DFT results

- clean (111) surface of aluminum, Cl atom (bonded to Ti; one of 2 alike) of intact adsorbed TiCl4, θ = 0.91 nm⁻²: RPBE ΔSCF on r2SCAN+rVV10 geometries (remark: not checked against measurements) Cl 2p3/2 binding energy shift relative to Cl bonded to Ti in gas-phase TiCl4 (work function of the adsorbate-free surface added) -3.92 eV
- clean (111) surface of iridium, Cl atom (bonded to Si, and to Ir of the surface; Cl-Si 2.43 Å, Cl-surface Ir 2.42 Å; one of 2 alike) of intact adsorbed SiHCl3, θ = 0.98 nm⁻²: PBEsol ΔSCF on r2SCAN+rVV10 geometries (remark: not checked against measurements; partly dissociated, with a bond stretched by over 18%; at best metastable, as a reacted form is lower) Cl 2p3/2 binding energy shift relative to Cl bonded to Si in gas-phase SiHCl3 (work function of the adsorbate-free surface added) -2.77 eV
- 0.5 ML O(3-fold hollow)/Mo(110)-(2×1), Cl atom (bonded to Al, and to Mo of the surface; one of 2 alike) of intact adsorbed AlCl3, θ = 0.89 nm⁻²: PBEsol ΔSCF on r2SCAN+rVV10 geometries (remark: not checked against measurements; at best metastable, as a reacted form is lower) Cl 2p3/2 binding energy shift relative to Cl bonded to Al in gas-phase AlCl3 (work function of the adsorbate-free surface added) -2.10 eV
- clean NiSi(010) surface (indexed in Pnma with b as the shortest axis), Cl atom (bonded to Ta, and to Ni of the surface; Cl-Ta 2.39 Å, Cl-surface Ni 2.26 Å) of intact adsorbed TaCl5, θ = 0.89 nm⁻²: r2SCAN ΔSCF on r2SCAN+rVV10 geometries (remark: not checked against measurements; the thin slab distorts; the surface is metastable, as it has a lower form; at best metastable, as a reacted form is lower) Cl 2p3/2 CLS w.r.t. Ta-bound Cl in TaCl5(g) (heavy-neighbour distance 2.27 Å, adsorbate-free surface WF added) -2.40 eV, initial-state part of the Cl 2p3/2 shift (relative to Cl bonded to Ta in gaseous TaCl5, 2.27 Å from its heavy neighbour, after adding the adsorbate-free surface's work function) -0.09 eV, final-state (screening) part of the Cl 2p3/2 shift (relative to Cl bonded to Ta in gaseous TaCl5, 2.27 Å from its heavy neighbour, after adding the adsorbate-free surface's work function) -2.31 eV